Computed values

Ca2LaTaO6 (#25) | DFT (PBE) (remark: doubtful) | orientationally averaged effective hole mass (harmonic average) 3.018 m0
alpha-SnO (P4/nmm), +3% biaxial strain in the (001) plane | rev-vdW-DF2 | unit-cell parameter a 3.961 angstrom | unit-cell parameter c 4.722 angstrom | theoretical density 6.039 g/cm^3 | average nearest-neighbor distance 2.275 angstrom | shortest Sn nearest-neighbour distance 2.275 angstrom | longest Sn bond length in the first coordination shell 2.275 angstrom [experimental value: unstrained SnO (litharge type (B10), P4/nmm): a = 3.802, c = 4.836 Å (299 K); unstrained SnO (tetragonal, P4/nmm): density = 6.45 g/cm³ (298 K)]
Sr4Te3Se (Pm-3m) | SevenNet-0 (machine-learned potential) | average volume per atom 36.4 Å^3/atom
Y2CdSe4 (Fd-3m) | TASK | orientationally averaged effective hole mass (harmonic average) 0.477 m0
TiSi2O6 (#5), 2.5 GPa | DFT (PBE) | longest O bond length in the first coordination shell 1.813 angstrom | ΔV/V -9.314 %
SnSSe (Cm), -1% uniaxial strain along [010] | PBE+D3(BJ) | longest Sn bond length in the first coordination shell 2.718 angstrom
Li2MnN2 (#164) | DFT (PBEsol) | lowest optical phonon frequency at Γ (imaginary shown as negative) 317.4 cm-1
CoPd (#166) | EAM (force field) | average volume per atom 13.2 Å^3/atom